Ga1 S3 Sb3 Te3 (Pm) | r2SCAN+D3(BJ) | mean distance from the Ga site to its 6 nearest neighbours: 2.843 Å
Cr1 F6 Ga1 (R-3), on the lattice of CrAlF6 | PBEsol (remark: doubtful) | mean distance from the Ga site to its 6 nearest neighbours: 1.895 Å